Simulation summary

## YNi2Zn4 (I4/mmm)
PET-OMat-S (machine-learned potential) results
frequency of the lowest Γ-point optical mode (negative values denote imaginary frequencies): 91.44 cm^-1

## In4GaAsSb4 (Imm2)
PET-MAD-S 1.6 (machine-learned potential) results
frequency of the lowest Γ-point optical mode (negative values denote imaginary frequencies): 37.93 cm^-1

## Pt2CuZn (I4/mmm)
PET-MAD-S 1.6 (machine-learned potential) results
frequency of the lowest Γ-point optical mode (negative values denote imaginary frequencies): 95.89 cm^-1

## Mg2Cd2HgS5 (Cm)
DFT (PBEsol) results
frequency of the lowest Γ-point optical mode (negative values denote imaginary frequencies): 30.55 cm^-1

## tetragonal MgAgSn (I4/mmm)
DFT (PBEsol) results
frequency of the lowest Γ-point optical mode (negative values denote imaginary frequencies): 40.26 cm^-1

## Ru3CuAl6 (Amm2)
MACE-MPA-0 (machine-learned potential) results
frequency of the lowest Γ-point optical mode (negative values denote imaginary frequencies): 74.76 cm^-1

## tetragonal Sc$_4$ZrZn (P4/mmm)
PET-MAD-S 1.6 (machine-learned potential) results
frequency of the lowest Γ-point optical mode (negative values denote imaginary frequencies): 71.50 cm^-1

## tetragonal HfTa$_4$C$_5$ (tetratantalum hafnium pentacarbide) (I4/m)
DFT (PBEsol) results
frequency of the lowest Γ-point optical mode (negative values denote imaginary frequencies): 124.8 cm^-1

## monoclinic YS$_2$ (yttrium disulfide) (P2$_1$/c)
DFT (PBEsol) results
frequency of the lowest Γ-point optical mode (negative values denote imaginary frequencies): 90.64 cm^-1

## monoclinic In$_4$GaP$_2$As$_3$ (C2)
DFT (PBEsol) results
frequency of the lowest Γ-point optical mode (negative values denote imaginary frequencies): 63.10 cm^-1

## MgLaSn (I4/mmm)
PET-OMat-S (machine-learned potential) results
frequency of the lowest Γ-point optical mode (negative values denote imaginary frequencies): 63.54 cm^-1

## trigonal SrCoAsO$_6$ (P312)
PET-OMat-S+D3(BJ) (machine-learned potential) results
frequency of the lowest Γ-point optical mode (negative values denote imaginary frequencies): 126.1 cm^-1